Si diffusion along the coincidence interface of Ru(0001) with Si-terminated 3C-SiC(111), 4:3 lattice match, 30° rotation, strains of 1.4% and 1.4% in SiC
functional: PBEsol
remark: the same calculation in r2SCAN missed its lab check; an idealized interface
segregation energy from the Ru lattice interior, most stable bulk site as reference (negative = stable segregation): -0.40 eV